DFT results

Sr2PdZn3 (Pmm2)
functional: r2SCAN
average Bader charge of Sr: 1.36 e
average Bader charge of Pd: -1.19 e
average Bader charge of Zn: -0.51 e

LaMnRuGe2 (#119)
functional: r2SCAN
average Bader charge of La: 1.51 e
average Bader charge of Mn: 0.52 e
average Bader charge of Ru: -0.66 e
average Bader charge of Ge: -0.68 e

Ba2RhO5 (#62)
functional: r2SCAN
average Bader charge of Ba: 1.61 e
average Bader charge of Rh: 1.94 e
average Bader charge of O: -1.03 e

La2PI2 (#164)
functional: r²SCAN+rVV10
average Bader charge of La: 1.64 e
average Bader charge of P: -1.90 e
average Bader charge of I: -0.69 e

ZrPdCu4 (#216)
functional: r2SCAN
average Bader charge of Zr: 1.70 e
average Bader charge of Pd: -0.69 e
average Bader charge of Cu: -0.25 e

C2H6N6O2 (#9)
functional: r²SCAN+rVV10
average Bader charge of C: 1.31 e
average Bader charge of H: 0.45 e
average Bader charge of O: -0.60 e
average Bader charge of N: -0.69 e

Sr2Pd4AlGe3 (P-4m2)
functional: r2SCAN
average Bader charge of Sr: 1.40 e
average Bader charge of Pd: -1.00 e
average Bader charge of Al: 1.46 e
average Bader charge of Ge: -0.08 e

BaGdCuSe2S (Cmcm)
functional: r²SCAN+rVV10
average Bader charge of Ba: 1.46 e
average Bader charge of Gd: 1.85 e
average Bader charge of Cu: 0.35 e
average Bader charge of Se: -1.20 e
average Bader charge of S: -1.25 e

VRhSn (#216)
functional: r2SCAN
average Bader charge of V: 1.16 e
average Bader charge of Rh: -1.41 e
average Bader charge of Sn: 0.25 e

Fr3Br2F (#63)
functional: r²SCAN+rVV10
average Bader charge of Fr: 0.86 e
average Bader charge of Br: -0.84 e
average Bader charge of F: -0.90 e

Ca2NiTeO6 (#14)
functional: r²SCAN+U
average Bader charge of Ca: 1.61 e
average Bader charge of Ni: 1.39 e
average Bader charge of Te: 3.41 e
average Bader charge of O: -1.34 e

C22H12N6NiS4 (#2)
functional: r²SCAN+rVV10
average Bader charge of Ni: 0.63 e
average Bader charge of C: 0.24 e
average Bader charge of N: -1.32 e
average Bader charge of H: 0.18 e
average Bader charge of S: -0.06 e

NaWSbO6 (#74)
functional: r2SCAN
average Bader charge of Na: 0.92 e
average Bader charge of W: 3.22 e
average Bader charge of Sb: 3.15 e
average Bader charge of O: -1.21 e

TaOIBrCl (#12)
functional: r²SCAN+rVV10
average Bader charge of Ta: 2.57 e
average Bader charge of O: -1.18 e
average Bader charge of I: -0.31 e
average Bader charge of Br: -0.55 e
average Bader charge of Cl: -0.53 e

Pd5AuSb (#123)
functional: r2SCAN
average Bader charge of Pd: -0.11 e
average Bader charge of Au: -0.18 e
average Bader charge of Sb: 0.74 e

CoGeS (#14)
functional: r2SCAN
average Bader charge of Co: 0.19 e
average Bader charge of Ge: 0.47 e
average Bader charge of S: -0.66 e

KInGe2Cl8 (P-1)
functional: r²SCAN+rVV10
average Bader charge of K: 0.88 e
average Bader charge of In: 1.73 e
average Bader charge of Ge: 1.18 e
average Bader charge of Cl: -0.62 e

CrNi9Ge2 (P4/mmm)
functional: r2SCAN
average Bader charge of Cr: 0.87 e
average Bader charge of Ni: -0.14 e
average Bader charge of Ge: 0.20 e

CH5ClNO3PZn (#14)
functional: r²SCAN+rVV10
average Bader charge of Cl: -0.69 e

CeZn3 (#62)
functional: r2SCAN
average Bader charge of Ce: 1.32 e
average Bader charge of Zn: -0.44 e

Ti5Mn7 (P-3m1)
functional: r2SCAN
average Bader charge of Ti: 1.06 e
average Bader charge of Mn: -0.76 e

full-Heusler ScNi2Sn
functional: r2SCAN
average Bader charge of Sc: 1.51 e
average Bader charge of Ni: -0.67 e
average Bader charge of Sn: -0.17 e

La6Bi5Te (#12)
functional: r²SCAN+rVV10
average Bader charge of La: 1.55 e
average Bader charge of Bi: -1.59 e
average Bader charge of Te: -1.37 e

Cu2InGe (#11)
functional: r2SCAN
average Bader charge of Cu: -0.18 e
average Bader charge of In: 0.42 e
average Bader charge of Ge: -0.06 e

Pt6Al2B (#225)
functional: r2SCAN
average Bader charge of Pt: -0.76 e
average Bader charge of Al: 1.98 e
average Bader charge of B: 0.58 e

La2Bi2O7 (#4)
functional: r2SCAN
average Bader charge of La: 2.19 e
average Bader charge of Bi: 2.22 e
average Bader charge of O: -1.26 e

YbRhIn2 (Cmcm)
functional: r2SCAN
average Bader charge of Yb: 1.37 e
average Bader charge of Rh: -1.28 e
average Bader charge of In: -0.05 e

Na4CaSi2Se6 (C2)
functional: r2SCAN
average Bader charge of Na: 0.86 e
average Bader charge of Ca: 1.51 e
average Bader charge of Si: 1.67 e
average Bader charge of Se: -1.38 e

Na3FeIn2O6 (C2/m)
functional: r²SCAN+U
average Bader charge of Na: 0.87 e
average Bader charge of Fe: 1.89 e
average Bader charge of In: 1.88 e
average Bader charge of O: -1.37 e

SrZrO3 (#63)
functional: r2SCAN
average Bader charge of Sr: 1.62 e
average Bader charge of Zr: 2.65 e
average Bader charge of O: -1.42 e

Ca5Te4Se (Immm)
functional: r²SCAN+rVV10
average Bader charge of Ca: 1.48 e
average Bader charge of Te: -1.47 e
average Bader charge of Se: -1.53 e

Sr3Pd6Sn2 (#229)
functional: r2SCAN
average Bader charge of Sr: 1.32 e
average Bader charge of Pd: -0.67 e
average Bader charge of Sn: 0.05 e